Simulation summary

PBEsol on r²SCAN geometries gives dissolved Ir in ZrC (Fm-3m) (rich limits set by the pure elements or spontaneous vacancies, ignoring other compounds) (remark: the same calculation in r2SCAN missed its lab check) an equilibrium activation energy for diffusion by the C vacancy mechanism, relative to its most stable site (Zr-rich limit) of 2.70 eV and a C-rich equilibrium activation enthalpy of diffusion via V_C, with its most stable site as the zero of energy of 5.61 eV.

optB86b-vdW on r²SCAN geometries predicts that dissolved Ga in cubic tantalum carbide (Fm-3m) (chemical potentials bounded by the elemental phases or spontaneous vacancy formation, competing compounds not considered) (remark: the same calculation in r2SCAN missed its lab check) has an equilibrium activation energy for diffusion by the C vacancy mechanism, relative to its most stable site (Ta-rich limit) of 4.05 eV and a C-rich equilibrium activation enthalpy of diffusion via V_C, with its most stable site as the zero of energy of 5.84 eV.